DFT-PBEsol gives Hf2AlC MAX phase a magnetization M of 0.00 μ_B/atom.
HSE06+D3 predicts that ilmenite-type NaNbO3 (space group R-3) has a magnetization M of 0.00 μ_B/atom.